rhodium (100) surface, bare before adsorption, with 10.5 × 10¹⁴ Br atoms/cm² adsorbed, reaction 1/2 Br2(g) → Br(surface), surface area of 1.15 nm² per cell; RPBE//r2SCAN+rVV10 (remark: r2SCAN+rVV10 missed its lab check; a rebuilt layer, which a real surface needn't reach; r2SCAN+rVV10's magnetism here may be an artefact); mean reaction energy (from zero up to this coverage) -1.02 eV; mean reaction energy (from 7.0 per nm² up to this coverage) -0.17 eV
cubic diamond (C), Sn–vacancy pair (SnC–VC), charge state 0, total spin 1, approximate point group D3d; HSE06 (remark: such values missed their lab check; not corrected for spin contamination); zero-field splitting D (spin-spin part only) 1101 MHz; size of the zero-field splitting E (spin-spin part only) 0.00 MHz
CH3 adsorbed on Al/Ni-terminated NiAl(110) precovered with 2.4 acac per nm², 1.64 nm² cell, acac: acetylacetonate; optB88-vdW//rev-vdW-DF2 (remark: the same calculation in rev-vdW-DF2 missed its lab check on clean surfaces); adsorption energy (negative if bound) -1.66 eV
one Rh atom filling a single Co vacancy 0.2 Å beneath the Al/Co-terminated (110) facet of CoAl; rev-vdW-DF2; height of Rh above the clean surface's top atoms -0.11 Å; displacement of Rh from the lattice site 0.09 Å; distance from Rh to the nearest Al 2.47 Å; distance from Rh to the nearest Co 2.85 Å; Bader charge of Rh -2.18 e; largest displacement of a host atom 0.06 Å
the aqueous cleavage of the Si-O bond of Si(OH)3-OSi(OH)2F (a cluster model of SiO2) by acid hydrolysis with H3O⁺, 3 further explicit waters, etchant at 1 mol/L, an alternative to the lowest path found, associative path; r2SCAN-D4/SMD//B3LYP-D4 (remark: this method missed its lab check; probably too high, as the hydronium must stay beside the bond); Gibbs energy barrier at 25 °C (largest rise from the reactants or any minimum reached first) 93.5 kJ/mol
parallel bilayer of GaSe-type AlS on HfS2 midway between AbC AbbA and AbC BccB stacking, registry given bottom first, anions in caps, strained to a shared lattice constant a; rev-vdW-DF2 (remark: not checked against measurements); energy relative to AbC AbbA stacking 20.00 meV per unit cell; interlayer spacing between the facing atomic planes 3.174 Å; electrostatic potential step (vacuum above minus below) 72.0 mV
*Hf(NH)Br3 → *Hf(NH)Br2 + *Br on the Hf/N-terminated HfN(100) facet; harmonic transition-state theory on r2SCAN+rVV10//rev-vdW-DF2 (remark: the same calculation in rev-vdW-DF2 missed its lab check on barriers); log10 of the forward rate constant in s⁻¹ (200 °C) 4.8; log10 of the forward rate constant in s⁻¹ (300 °C) 6.2; log10 of the forward rate constant in s⁻¹ (400 °C) 7.2; log10 of the backward rate constant in s⁻¹ (300 °C, per site at unit coverages) 10.8
w-AlN, Zn–Zr defect pair (ZnAl–ZrAl), charge +1, spin 1/2, about Cs symmetry, nucleus: Zn with 4 N at 1.96 to 2.18 Å, part of the defect, 2.18 Å from the atom with the most spin; PBEsol on HSE06 geometries; quadrupole coupling eQVzz/h of ⁶⁷Zn 41.2 MHz; net spin on the atom (in its Voronoi cell) 0.060 electrons